Within r2SCAN+D3(BJ)-ATM, the (110) monoclinic Bi<sub>2</sub>Si<sub>2</sub>O<sub>7</sub> surface (space group C2/m, monoclinic) (film 16.7 angstroms in thickness) is found to have a surface energy of 0.74 J/m2. Within SevenNet-0 (machine-learned potential), the (110) tetragonal MnPd<sub>4</sub>Al<sub>5</sub> surface (space group P4/mmm, tetragonal) (film 6.4 angstroms in thickness) is found to have a surface energy of 1.20 J/m2. The (100) surface of CaHfS3 (space group Pnma) (13.9 Å film) was studied in r2SCAN+SOC (remark: doubtful: it includes the strain energy of another functional's geometry), where its surface energy equals 0.71 J/m2. the (001) orthorhombic Au<sub>6</sub>Ag<sub>5</sub>Cu surface (space group Immm, orthorhombic) (film 6.1 angstroms in thickness) was studied in PET-OMAD-S (machine-learned potential), where its surface energy equals 1.21 J/m2. Within HSE06, the (110) orthorhombic Ba<sub>2</sub>Pt<sub>3</sub> surface (space group Cmce, orthorhombic) (film 9.7 angstroms in thickness) (remark: doubtful: it includes the strain energy of another functional's geometry) is found to have a surface energy of 0.88 J/m2. Within EAM (force field), the (100) beta-TiCu<sub>3</sub> surface (film 6.4 angstroms in thickness) is found to have a surface energy of 1.55 J/m2. the (11-20) rhombohedral LuCuO<sub>2</sub> surface (space group R-3m, rhombohedral) (film 6.8 angstroms in thickness) was studied in MACE-MPA-0 (machine-learned potential), where its surface energy equals 1.01 J/m2. the (11-20) hexagonal K<sub>4</sub>MgCdSn<sub>2</sub> surface (space group P-6m2, hexagonal) (film 10.4 angstroms in thickness) was studied in PET-MAD-S 1.6 (machine-learned potential), where its surface energy equals 0.34 J/m2. Within HSE12s, the (10-10) trigonal Ti<sub>6</sub>In<sub>2</sub>N surface (space group P-3m1, trigonal) (film 5.1 angstroms in thickness) (remark: doubtful: it includes the strain energy of another functional's geometry) is found to have a surface energy of 1.74 J/m2. Within PBEsol, the (11-20) surface of SrZnO2 (space group R-3m) (3.8 Å film) is found to have a surface energy of 0.47 J/m2. Within PET-MAD-S 1.6 (machine-learned potential), the (11-20) hexagonal Hf<sub>2</sub>AsP surface (space group P6<sub>3</sub>/mmc, hexagonal) (film 5.5 angstroms in thickness) is found to have a surface energy of 1.87 J/m2. Within PET-OMat-S (machine-learned potential), the (001) tetragonal BaIn<sub>4</sub>Ge<sub>2</sub> surface (space group P4<sub>2</sub>/mnm, tetragonal) (film 11.2 angstroms in thickness) is found to have a surface energy of 0.37 J/m2. The (11-20) surface plane of trigonal Cs<sub>2</sub>PtF<sub>6</sub> (caesium hexafluoroplatinate(IV)) (space group P-3m1, trigonal) (film 9.3 angstroms in thickness) was studied in TM (remark: doubtful: it includes the strain energy of another functional's geometry), where its surface energy equals 0.36 J/m2. Within PBEsol, the (110) tetragonal Sc<sub>2</sub>SbTe surface (space group P4/mmm, tetragonal) (film 5.8 angstroms in thickness) is found to have a surface energy of 0.49 J/m2. the (010) monoclinic RbAuSeS<sub>2</sub> surface (space group C2/c, monoclinic) (film 12.4 angstroms in thickness) was studied in MS0 (remark: doubtful: it includes the strain energy of another functional's geometry), where its surface energy equals 0.07 J/m2. Within HSEsol, the (111) surface of Sc6Ga2N (space group Fm-3m) (15.0 Å film) (remark: doubtful: it includes the strain energy of another functional's geometry) is found to have a surface energy of 1.38 J/m2.